According to harmonic transition-state theory on RPBE//rev-vdW-DF2, the reaction CH3OH* → CH2OH* + H* on Ir(111) precovered with 1.9 (Cp) per nm² (1.61 nm² cell) (remark: the layer has a lower arrangement that the search missed) has a log10 of the forward rate constant in s⁻¹ (200 °C) of 2.0, a log10 of the forward rate constant in s⁻¹ (300 °C) of 3.7, a log10 of the forward rate constant in s⁻¹ (400 °C) of 4.9 and a log10 of the backward rate constant in s⁻¹ (300 °C, per site at unit coverages) of 7.0.